Calculated properties

Compound  Space group  Case  Theory  Result
strontium rhodium arsenide (SrRhAs)  P63/mmc  (11-20) face, 6.2 Å thick film  LDA  average DOS within approximately ±0.2 eV of the Fermi level 0.651 states/eV per atom
magnesium hafnium carbide (MgHf2C)  R3m  Cl on the C site, 1 out of 7  r2SCAN  substitution energy E_sub 1.8 eV